crystal  symmetry  system  functional  remark  result  measured
Ta2V2C3  C2/m  (201) surface  r²SCAN  -  surface energy σ 2.31 J m⁻²  -
SbAs7O20  P1  (011) surface  r2SCAN+rVV10  may be polar  surface energy σ 1.20 J m⁻²  -
MgIn8  Immm, #71  -  r2SCAN+rVV10  -  shear modulus G 5 GPa; elastic modulus 14 GPa  -
CoZr16Br31  R3m  -  r2SCAN+rVV10  the magnetic order is undecided  maximum atomic magnetic moment μ_max 1.72 μ_B; net magnetization 0.02 T; energy of the lowest non-ferromagnetic order relative to the ferromagnetic state 0.0 meV per magnetic atom  -
MnWO4 (manganese tungstate)  P2/c, #13  -  HSE  -  maximum atomic magnetic moment μ_max 4.20 μ_B; net magnetization 0.00 T; energy of the lowest non-ferromagnetic order relative to the ferromagnetic state -9 meV per magnetic atom  ordered moment 4.42 μB (for Mn)
NaAgBeSiS4  C2221, #20  -  HSE  -  theoretical lowest direct bandgap 3.82 eV  -
Li3Mg2Al7Sb4Te8  P1, #1  -  r2SCAN+rVV10  -  bulk elastic modulus 39 GPa  -
Li2MgSnSe4  P21, #4  (001) surface  r2SCAN+rVV10  -  surface energy σ 0.42 J m⁻²  -
KNa3SiO4  P-1, #2  -  HSE  -  theoretical band gap 5.13 eV  -
Ba3Sr9Bi4I6Br6  C2, #5  -  HSE  -  magnetic moment per atom 0.00 μB per atom  -
CuInSiS4  I-4  -  HSE  -  theoretical lowest direct bandgap 2.85 eV; theoretical Eg^SOC 2.82 eV  -
KZr2O2N  P63mc, #186  -  GGA-PBEsol  -  ρ 5.62 g/cm^3; signed distance to the hull of all other phases (positive above) 29 meV atom⁻¹  -